First-principles data

Compound; System; Method; Mean Bader charge of Zr [e]; Mean Bader charge of O [e]
ZrO₂ (monoclinic, P21/c); +1% biaxial strain relative to the polar phase's (111) plane, lowest-energy orientation for this phase; r²SCAN+rVV10; 2.68; -1.34